DFT results

r2SCAN+rVV10 gives KPd2Sb2 (No. 12) a ρλ along the worst axis of 25.5 ×10⁻¹⁶ Ω m².